Computed values

Compound  Symmetry  Case  Theory  Remark  Lowest Xe ion impact energy that can deliver the threshold recoil for any residual damage [eV]  Minimum incident electron energy to transfer the threshold displacement energy (any surviving defect) [keV]
InGaZnO4  -  recoiling O atom, layered, Ga/Zn-ordered structure, axes b < a < c, bonded to 3 In and 1 Zn, 182-atom cell at 0 K, kicked along [0.54 -0.85 1], 38° from pointing at a bonded neighbour, on a line that passes 0.7 Å from the O atom 4.7 Å ahead  r2SCAN molecular dynamics  this method missed its lab check in oxides; may be off, as a trajectory didn't conserve energy well; from the kinematics of one head-on collision with a free atom  46.5  118
BN (boron nitride)  F-43m, no. 216  N primary knock-on atom (PKA), 4 B nearest neighbours, 184-atom supercell at 0 K, initial velocity ~3° from [100] and 52° from the vector to one of those neighbours, aimed to pass 0.2 Å from the N atom 3.6 Å ahead  r2SCAN molecular dynamics  not checked against measurements; from the kinematics of one head-on collision with a free atom  81.5  157
GaSb (gallium antimonide)  F-43m, no. 216  Ga primary knock-on atom (PKA), PKA bonded to 4 Sb, 144-atom supercell, 0 K, recoil along [1 1 0.17], 28° from the direction to a bonded neighbor, impact parameter 0.5 Å relative to the Ga atom 4.3 Å ahead  r2SCAN molecular dynamics  not checked against measurements; from the kinematics of one head-on collision with a free atom  12.6  284